{"formula": "AuZnGa", "case": "(101̄0) surface slab, roughly 12 angstroms thick, using the ordered phase's crystallographic axes, outermost gold atoms replaced by copper", "xc": "vdW-DF2", "DOS within ~0.2 eV of E_F [states/eV per atom]": 0.383}
{"formula": "CaFe₂P₂", "sg": "I4/mmm, No. 139", "xc": "DFT-LDA", "DOS within ~0.2 eV of E_F [states/eV per atom]": 0.403}
{"formula": "TiW", "sg": "Cmmm, No. 65", "xc": "r2SCAN meta-GGA", "DOS within ~0.2 eV of E_F [states/eV per atom]": 1.275, "average Fermi velocity [10⁵ m/s]": 4.323}
{"formula": "hexagonal NiSb(101̄0)", "case": "10.3-Å-thick slab", "xc": "DFT-LDA", "DOS within ~0.2 eV of E_F [states/eV per atom]": 0.637}
{"formula": "NbMo2", "sg": "Fmmm", "case": "(010) surface, 4.5 Å film", "xc": "DFT (PBEsol)", "DOS within ~0.2 eV of E_F [states/eV per atom]": 1.050}
{"formula": "Hf₆CN₅(100)", "sg": "C2/m, No. 12", "case": "13.5-Å-thick slab", "xc": "DFT (PBEsol)", "DOS within ~0.2 eV of E_F [states/eV per atom]": 0.253}
{"formula": "Ni₂AsBi(112̄0)", "sg": "P6̄m2, No. 187", "case": "3.8-Å-thick slab", "xc": "r2SCAN meta-GGA", "DOS within ~0.2 eV of E_F [states/eV per atom]": 0.561}
{"formula": "hcp Ag", "xc": "PW91", "DOS within ~0.2 eV of E_F [states/eV per atom]": 0.286}
{"formula": "Nb₂Mn(0001)", "sg": "P3̄m1, No. 164", "case": "14.2-Å-thick slab", "xc": "DFT-LDA", "remark": "doubtful", "DOS within ~0.2 eV of E_F [states/eV per atom]": 0.942}
{"formula": "CsCl-type ScAg(110)", "case": "14.4-Å-thick slab", "xc": "DFT (PBEsol)", "DOS within ~0.2 eV of E_F [states/eV per atom]": 1.010}
{"formula": "NbPSe(100)", "sg": "Immm, No. 71", "case": "8.6-Å-thick slab", "xc": "DFT (PBE)", "DOS within ~0.2 eV of E_F [states/eV per atom]": 0.520}
{"formula": "HfTi2", "case": "(100) film, about 7 Å thick ({111} on the underlying cubic axes), with Nb for the outermost Ti", "xc": "r2SCAN meta-GGA", "DOS within ~0.2 eV of E_F [states/eV per atom]": 1.416}
{"formula": "LaCu₂(112̄0)", "sg": "P6/mmm, No. 191", "case": "10.7-Å-thick slab", "xc": "DFT (PBE)", "DOS within ~0.2 eV of E_F [states/eV per atom]": 0.838}
{"formula": "WMoSi₄(100)", "sg": "C2/m, No. 12", "case": "15.6-Å-thick slab", "xc": "AM05", "DOS within ~0.2 eV of E_F [states/eV per atom]": 0.293}
{"formula": "alpha-Ti(0001)", "sg": "P6₃/mmc, No. 194", "case": "11.5-Å-thick slab", "xc": "r2SCAN meta-GGA", "DOS within ~0.2 eV of E_F [states/eV per atom]": 1.371}
{"formula": "TaCu(101̄0)", "sg": "R3̄m, No. 166", "case": "5.6-Å-thick slab", "xc": "DFT (PBE)", "DOS within ~0.2 eV of E_F [states/eV per atom]": 0.876}
{"formula": "Ta₂GaC MAX phase(112̄0)", "sg": "P6₃/mmc, No. 194", "case": "4.6-Å-thick slab", "xc": "DFT (PBEsol)", "DOS within ~0.2 eV of E_F [states/eV per atom]": 0.392}
{"formula": "Ca₂N(112̄0)", "sg": "R3̄m, No. 166", "case": "5.3-Å-thick slab", "xc": "DFT (PBEsol)", "DOS within ~0.2 eV of E_F [states/eV per atom]": 0.629}
{"formula": "hcp Ni", "sg": "P63/mmc", "case": "(10-10) surface, 10.8 Å film", "xc": "DFT (PBE)", "DOS within ~0.2 eV of E_F [states/eV per atom]": 1.995, "spin polarization ratio near the Fermi energy [%]": -82.75, "largest atomic spin magnetic moment [μ_B]": 0.708}
{"formula": "Ti₂CN", "sg": "P4/mmm, No. 123", "xc": "PW91", "DOS within ~0.2 eV of E_F [states/eV per atom]": 0.320, "average Fermi velocity [10⁵ m/s]": 5.936}
{"formula": "BaSrMg₂", "case": "(010) surface slab, roughly 8 angstroms thick, using the ordered phase's crystallographic axes, outermost barium atoms replaced by lanthanum", "xc": "DFT (PBE)", "DOS within ~0.2 eV of E_F [states/eV per atom]": 1.139}
{"formula": "FeCoSeTe", "sg": "Pmm2", "case": "sheet, 1 layer", "xc": "DFT-LDA", "DOS within ~0.2 eV of E_F [states/eV per atom]": 0.522}
{"formula": "ZrTiSi₄(110)", "sg": "F222, No. 22", "case": "8.6-Å-thick slab", "xc": "RPBE", "DOS within ~0.2 eV of E_F [states/eV per atom]": 0.618}
{"formula": "MnFe₂Co₂(001)", "sg": "Immm, No. 71", "case": "18.4-Å-thick slab", "xc": "r2SCAN+rVV10", "DOS within ~0.2 eV of E_F [states/eV per atom]": 0.735, "spin polarization ratio near the Fermi energy [%]": -49.73, "largest atomic spin magnetic moment [μ_B]": 3.181}